Simulation summary

interfacial N in the Ru(0001)/two-layer graphene coincidence supercell, most stable site, one solute atom per 0.82 nm², matched at 13:16 surface cells, rotated by 13.9°, graphene strained by -1% and -1% / r²SCAN+rVV10 (remark: an idealized interface, with no sites tried inside the graphene) / distance from the N solute to the nearest Ru atom: 1.86 Å / distance from the N solute to the nearest C atom: 2.32 Å / Bader charge of solute N: -0.92 e / Hirshfeld-projected local moment on the N impurity atom: 0.00 Bohr magnetons / volume of the Voronoi polyhedron around the N solute: 10.3 Å3